Calculated properties

compound; symmetry; case; functional; energy relative to the unstrained structure [meV/atom]; average in-plane stress (tensile positive) [GPa]
AlIn2N6Sc3; No. 12; -1.5% biaxial strain parallel to (001); PBE; 7.015; -6.376
H4HfV2; No. 88; +1% biaxial strain parallel to (100); MACE-MPA-0 (machine-learned potential); 1.337; 2.555
GaIn5N6; No. 156; +3% biaxial strain parallel to (0001), zero out-of-plane strain; GFN1-xTB (tight binding); 15.40; 4.658
rock-salt silver(I) iodide; -; -0.8% biaxial strain parallel to (001); PBEsol; 0.877; -0.665